Formula	Case	Method	Remark	Lowest-formation-energy charge state with the Fermi level at the valence band edge of amorphous In₃GaZn₂O₈ [e]	Charge state of lowest formation energy at the conduction band minimum of amorphous In₃GaZn₂O₈ [e]
O-vacancy complex with 2 N in place of 2 neighboring O, near the interface between amorphous HfO₂ and the amorphous In₃GaZn₂O₈ beneath it	0.5 Å from interface 1 on the amorphous In₃GaZn₂O₈ side	hybrid DFT (HSE06)	one site in one model; shallow levels aren't counted; involves a charge at which two N have bonded as N2 or its anion; the defect moves or rebonds away from this site	6	5